thermal ALD of Ni on Ni(111) from Ni(EtCp)2, then H2, doses: 10 Pa for 2 s then 100 Pa for 10 s, with 5 s purges / a mean-field microkinetic model on rev-vdW-DF2 (worse than guessing on published processes) (remark: this model missed its lab check; the model has no sink for the precursor's carbon, so any that stays limits growth; no growth of Ni, with solid C favoured; that may be false, as this functional puts deposition too far uphill) / net Ni growth per cycle (300 °C) 0.00 atoms/nm²